* Al2TeSe (R3m, no. 160), in the unit cell of Ga2TeSe: LDA calculated bandgap energy 0.57 eV
* V2Cu3Ir3 (P-6m2, no. 187): LDA (VWN) density of states within about 0.2 eV of the Fermi energy 0.698 states/eV per atom
* Mg2InNbO6 (R3, no. 146): LDA formation enthalpy -2.83 eV/atom
* Mg3Sc2Ru (P4/mmm, no. 123): PET-OMat-S (machine-learned potential) formation enthalpy -0.26 eV/atom
* Ta2TiN3 (P63/mmc, no. 194): HSE06 density of states within about 0.4 eV of the Fermi energy 0.340 states/eV per atom
* Pb6SeSTe4 (C2/m, no. 12): optB88-vdW (remark: doubtful) directionally averaged hole effective mass (harmonic mean) 0.127 m_0
* GeSi10C (P3m1, no. 156): LDA elastic modulus C44 60.89 GPa, Poisson's ratio from the Hill-averaged bulk and shear moduli 0.240, hardness (Vickers, empirical estimate) 9.554 GPa, longitudinal sound velocity vl (polycrystalline) 8.145 km s⁻¹, speed of sound (shear waves, polycrystal) 4.761 km s⁻¹, Debye temperature ΘD from the average sound velocity 598.5 K
* WMoN (P4/nmm, no. 129): optB88-vdW density of states within about 0.2 eV of the Fermi energy 0.430 states/eV per atom